First-principles data

rhombohedral Ti₂AgN [R3̄m]
functional: r2SCAN
average volume per atom: 13.6 Å^3/atom

monoclinic Pu$_2$Br$_3$F [C2/m, monoclinic]
functional: r²SCAN+U
calculated bandgap: 0.34 eV